crystal, symmetry, method, remark, maximum zone-center phonon frequency (no LO-TO splitting) [cm⁻¹]
orthorhombic SnRb2O2, "P212121, #19", r2SCAN, without LO-TO splitting, 620
orthorhombic Al4CO4, "Cmc21, #36", r2SCAN, without LO-TO splitting, 919
rhombohedral NbInF6, "R-3, #148", r2SCAN, without LO-TO splitting, 658
tetragonal In2BiTe4, "P4/nnc, #126", r2SCAN+rVV10, without LO-TO splitting, 197
Ba3Mo2O8, C2, r2SCAN+U, without LO-TO splitting, 834
orthorhombic Cu2GeTe3, "Imm2, #44", r2SCAN+rVV10, without LO-TO splitting, 225
monoclinic As2Se3, "C2/m, #12", r2SCAN+rVV10, without LO-TO splitting, 251
orthorhombic NpBa3F10, "Cmcm, #63", r2SCAN, has imaginary modes; without LO-TO splitting, 527
monoclinic ZrCoBr6, "C2/c, #15", r2SCAN+U+rVV10, without LO-TO splitting, 270
monoclinic N2TeSe2, "C2/m, #12", r2SCAN+rVV10, without LO-TO splitting, 2397
Ca3AsN, Pnma, r2SCAN, without LO-TO splitting, 501
orthorhombic NiYGe2, "Cmcm, #63", r2SCAN, without LO-TO splitting, 287
AgCoIrF6, P-31c, r2SCAN+U, without LO-TO splitting, 524
monoclinic V2ScAgO7, "C2, #5", r2SCAN, without LO-TO splitting, 927
monoclinic CuYF5, "C2/c, #15", r2SCAN, without LO-TO splitting, 584
rhombohedral Zn2SeS, "R3m, #160", r2SCAN, without LO-TO splitting, 301